## MnCuP (Pnma)
LAK results
magnetic moment: 0.97 μ_B/atom